First-principles data

When an O atom (bonded to 2 In, 1 Ga and 1 Zn; 3.46 Å from the defect) at interstitial H (charge -1; as a hydroxyl; nearest metals Zn at 2.4 Å, Zn at 2.5 Å, In at 2.5 Å, In at 2.9 Å and In at 3.3 Å) in non-crystalline In–Ga–Zn oxide with [In]:[Ga]:[Zn] = 5:1:3 is calculated with LAK on r²SCAN geometries (remark: such values missed their lab check; a learned potential made the glass; it may ionize in a larger cell; metals trap two of the electrons, and in HSE06 such forms are almost never as stable as charge +1; includes a lasting rearrangement of the glass), the NQCC C_Q for ¹⁷O is 2.23 MHz. When dissociative electron attachment to gas-phase SiOF(OH) yielding F⁻ and SiO(OH) is calculated with B2GP-PLYP-D3(BJ)//ωB97X-D3(BJ) (remark: not checked against measurements), the 0 K thermochemical threshold energy is 2.91 eV. We ran r²SCAN-D4/SMD//B3LYP-D4 on the aqueous cleavage of the Ge-O bond of GeCl3-OGeH3 (a cluster model of GeO2) by water (3 further explicit waters, in pure water, associative path) (remark: this method missed its lab check; the vibrations don't confirm a saddle) and found that its ΔG<sub>TS1</sub> relative to the sum of the isolated reactants (Ge–O bond making, T = 25 °C) is 37.0 kJ mol⁻¹ and its Gibbs free energy of the fourth transition state (Ge-O bond cleavage) relative to the separated reactants at 25 °C is 36.9 kJ mol⁻¹. We ran HISS on amorphous indium gallium zinc oxide (In:Ga:Zn = 2:1:2 in atomic ratio) with interstitial hydrogen (sample #2 (161 atoms), Fermi level at the CBM, relative to ½H<sub>2</sub>) (remark: a learned potential made the glass; not checked against measurements; includes a lasting rearrangement of the glass) and found that its formation energy of a hydroxyl with two nearby trapped electrons at the most stable site in charge state -1 is -0.20 eV. We ran LDA on Hf<sub>0.5</sub>Zr<sub>0.5</sub>O<sub>2</sub> (Pca2₁) ((001) thin film, in-plane biaxial strain +2%, one Hf<sub>16</sub>Zr<sub>16</sub>O<sub>64</sub> quasirandom supercell, homogeneous ferroelectric switching along the Pbcm path in which O²⁻ penetrates the cation planes) (remark: not checked against measurements) and found that its energy barrier for polarization reversal is 142.1 meV per formula unit and its switched charge density along c divided by two (P<sub>s</sub>) is 68.1 μC/cm². We ran transition-state theory on optB88-vdW//r²SCAN+rVV10 on the reaction [C5HF6O2]* + HfCp(NMe2)3 → NMe2* + [C5HF6O2]Hf(C5H5)(NMe2)2 (HfCp(NMe2)3 = (cyclopentadienyl)tris(dimethylamido)hafnium) at a full inhibitor layer of hexafluoroacetylacetone (enol) (bound by Hhfac + NH2* → C5HO2F6* + NH3; 1.7 per nm²) on amorphous Si<sub>3</sub>N<sub>4</sub>, surface groups: 4.3 NH<sub>2</sub>/nm² + 4.3 NH/nm² (1.16 nm² supercell, gas pressure 10 Pa) (remark: not checked against measurements; a higher saddle may lie on the way; its edge-sharing tetrahedra may be unusually reactive; one patch of a glass that a learned potential made; the slab has a lower form; with estimated vibrations) and found that its log10 of the net turnover frequency in s⁻¹ at 150 °C, neglecting competing reactions is -29.1, its log10 of the net turnover frequency in s⁻¹ at 250 °C, neglecting competing reactions is -24.4 and its log10 of the net turnover frequency in s⁻¹ at 350 °C, neglecting competing reactions is -21.1. We ran BEEF-vdW + harmonic transition-state theory on rescaled rev-vdW-DF2 geometries and vibrations on outward diffusion of O at the Al-terminated γ-TiAl(110) surface (indices of the four-atom cell, 1.5 O atoms/nm², from its most stable site 2.15 to 5 Å deep to that up to 2.15 Å deep) (remark: not checked against measurements) and found that its log10 k (k in s⁻¹) at 200 °C is 1.0, its log10 k (k in s⁻¹) at 300 °C is 3.1 and its log10 k (k in s⁻¹) at 400 °C is 4.6. We ran r²SCAN on an O atom (bonded to 1 In and 2 Zn; 3.83 Å from the defect) at interstitial H (charge +1; as a hydroxyl; nearest metals Zn at 2.4 Å, Ga at 2.6 Å, Ga at 2.6 Å, In at 3.1 Å and Zn at 3.2 Å) in low-density amorphous InGaZnO<sub>4</sub> (5.53 g/cm³) (remark: such values missed their lab check; a learned potential made the glass) and found that its NQCC C_Q for ¹⁷O is 4.35 MHz and its η<sub>Q</sub> is 0.48.